Computed values

At the PBEsol level, the (11-20) surface of 4H-ZnS (P63mc) (9.5 Å film) shows a mean distance to the nearest neighbour of 2.274 Å, a distance between the film's outermost nuclei of 7.866 Å and a shortest distance between two atoms of 2.231 Å.
According to PBEsol, the (001) face of C49 titanium disilicide (Cmcm, orthorhombic) (7.1 Å film) has a mean distance to the nearest neighbour of 2.453 Å, a distance between the film's outermost nuclei of 5.529 Å and a shortest distance between two atoms of 2.368 Å.
At the PBEsol level, the (110) face of HfZrNbN3 (I4mm, tetragonal) (4.5 Å film) shows a mean distance to the nearest neighbour of 2.186 Å, a distance between the film's outermost nuclei of 2.482 Å and a shortest distance between two atoms of 2.144 Å.
According to PBE+D3(BJ), an atomically thin sheet of BiSb3Se4Te2 (Pm, monoclinic) (1 layer) has a mean distance to the nearest neighbour of 2.843 Å, a height between the outermost atoms of 7.242 Å, a lattice constant a of 4.101 Å and a lattice constant b of 7.116 Å.
At the PBE+D3(BJ) level, an atomically thin sheet of niobium disulphide (P6_3/mmc, hexagonal) (2 layers) shows a mean distance to the nearest neighbour of 2.466 Å, a height between the outermost atoms of 8.944 Å and a mean spacing of the layers of 5.805 Å.
According to PBEsol, the (001) surface of InGaBi2 (P-4m2) (9.6 Å film) has a mean distance to the nearest neighbour of 2.976 Å, a distance between the film's outermost nuclei of 8.314 Å and a shortest distance between two atoms of 2.949 Å.
According to PBE, the (0001) face of rhenium (P6_3/mmc, hexagonal) (11.2 Å film) has a mean distance to the nearest neighbour of 2.688 Å, a distance between the film's outermost nuclei of 8.826 Å and a shortest distance between two atoms of 2.666 Å.
According to PBEsol, the (11-20) face of Tl3Br2I (P-6m2, hexagonal) (4.5 Å film) has a mean distance to the nearest neighbour of 3.083 Å, a distance between the film's outermost nuclei of 2.241 Å and a shortest distance between two atoms of 3.031 Å.